Simulation summary

AlAs (aluminum arsenide), pair made of O incorporated on the As sublattice and C incorporated on the As sublattice, charge 0, Cs symmetry, local vibrational mode: the highest of 12 found about its light atoms, mainly a stretch of Al-C by r2SCAN (remark: further local modes may be missing) => harm. freq. 693 cm⁻¹, harmonic mode frequency ω (64-site supercell, Brillouin zone sampled at one point) 684 cm⁻¹, ω_harm (¹²C → ¹³C at the defect's C) 672 cm⁻¹
interstitial Cu at the Σ5 (210)[001] symmetric tilt grain boundary in rock-salt TiN, most stable site, one solute atom per 0.80 nm² by r2SCAN => smallest Cu-N spacing around the Cu solute 1.89 Å, smallest Cu-Ti spacing around the Cu solute 2.52 Å, Bader charge of solute Cu -0.32 e, atomic magnetic moment of the Cu solute, Hirshfeld partitioning 0.00 μB, V_Vor(Cu solute) 14.5 Å³
gaseous FeI(CO)4, name: tetracarbonyliodoiron by binary-encounter-Bethe (BEB) theory on G0W0 levels//ωB97X-D3(BJ) (remark: not checked against measurements) => total electron ionization cross section at 70 eV 19.9 Å², total electron ionization cross section at 100 eV 20.1 Å², total electron ionization cross section at 200 eV 17.1 Å², total electron ionization cross section at 500 eV 10.7 Å², total electron ionization cross section at 1000 eV 6.68 Å²
alpha-quartz SiO2 (P3221), N on O's site next to interstitial Na, in its lowest form at each charge by HSE06 (remark: the supercell may bias an open shell's anisotropy; not checked against measurements) => ΔE_form at ε_vol = -1.5% (hydrostatic), q = +1, EF at VBM 54 meV, ΔE_form at ε_vol = +1.5% (hydrostatic), q = +1, EF at VBM -45 meV, ΔE_form (-2% biaxial strain, (001) plane, q = +1, EF at VBM) 182 meV, ΔE_form (+2% biaxial strain, (001) plane, q = +1, EF at VBM) -125 meV, ΔE_form (-1% strain, uniaxial stress ∥ [100], q = +1, EF at VBM, most stable orientation) 8 meV, ΔE_form (+1% strain, uniaxial stress ∥ [100], q = +1, EF at VBM, most stable orientation) -52 meV